Simulation summary

Q: What does DFT (r2SCAN) give for CdSiSb₂ (space group I-42d)?
A: The calculated energy gap is 0.57 eV.

Q: What does DFT (LDA) give for Pb₂ZnO₃ (space group Immm)?
A: The conduction-band effective mass is 0.18 m_e.